In2GaAl3As6 in C2/m; DFT-r2SCAN; electronic density of states near the Fermi level (within about 0.4 eV) 0.319 states/eV per atom
NbPbS2 in P63/mmc, I atom occupying a S lattice site (IS), 1-in-16 replacement; DFT (LDA); electronic density of states near the Fermi level (within about 0.4 eV) 0.267 states/eV per atom
GeSi8C3 in P3m1, neutral Ge-on-Si antisite defect (GeSi) (site 5 of 8), 36 atoms per supercell; PBE+D3; electronic density of states near the Fermi level (within about 0.4 eV) 0.206 states/eV per atom
hexagonal close-packed titanium, neutral O interstitial (O_i), 36 atoms per supercell; DFT-r2SCAN; electronic density of states near the Fermi level (within about 0.4 eV) 1.084 states/eV per atom
ZrTiPb2 in Pmma; DFT (LDA); electronic density of states near the Fermi level (within about 0.4 eV) 0.682 states/eV per atom
Pt4NiSi5 in P3m1, Au substituting for Pt (site 2 of 4), 1 in 12; LAK; electronic density of states near the Fermi level (within about 0.4 eV) 0.322 states/eV per atom
HfZr2TiN4 in P4/mmm; TPSS; electronic density of states near the Fermi level (within about 0.4 eV) 0.391 states/eV per atom
Zr8CN7 in P-1; DFT-r2SCAN; electronic density of states near the Fermi level (within about 0.4 eV) 0.302 states/eV per atom
LaSb2As3 in P-6m2, neutral As vacancy (VAs) (next to 3 La and 3 Sb), 24 atoms per supercell; DFT-PBE; electronic density of states near the Fermi level (within about 0.4 eV) 0.458 states/eV per atom
NaBaGa3P4 in P-43m; rSCAN (remark: doubtful); electronic density of states near the Fermi level (within about 0.4 eV) 0.106 states/eV per atom
ScAl in R-3m, Zn atom occupying an Al lattice site (ZnAl), +4.5% biaxial strain in the (111) plane, 1/16 doping; DFT-r2SCAN; electronic density of states near the Fermi level (within about 0.4 eV) 0.521 states/eV per atom
FeCo2Pt in Pmmm; r2SCAN+rVV10; electronic density of states near the Fermi level (within about 0.4 eV) 0.842 states/eV per atom; spin polarisation near the Fermi level -68.70 %; largest local spin magnetic moment μ_spin 2.948 μ_B
ThRu2Ge2 in I4/mmm, As atom occupying a Ge lattice site (AsGe), 1-in-10 replacement; DFT-PBEsol; electronic density of states near the Fermi level (within about 0.4 eV) 0.481 states/eV per atom
Ti4NbRu5 in P4/m; r2SCAN+SOC; electronic density of states near the Fermi level (within about 0.4 eV) 0.370 states/eV per atom
LiAg2 in P2/m; DFT (LDA); electronic density of states near the Fermi level (within about 0.4 eV) 0.266 states/eV per atom
CdZrNi2In in Cmmm; DFT-PBE (remark: doubtful: the average over energy may be far from the value at the Fermi level itself, and can even change the other way); electronic density of states near the Fermi level (within about 0.4 eV) 0.609 states/eV per atom